| crystal | symmetry | system | theory | shortest O-Ti distance [Å] | distance of O from the nearest ideal N site (a vacated one) [Å] |
|---|---|---|---|---|---|
| Ti2AlN | P63/mmc, hexagonal | migration of the oxygen interstitial, at the highest saddle for 3D diffusion, O coordinated by 6 Ti, host N displaced off lattice sites | DFT (r2SCAN) | 2.03 | 0.11 |